Computed values

Formula	Space group	Method	Theoretical bandgap energy [eV]
Na2ZnAsH	No. 11	HSE06	1.99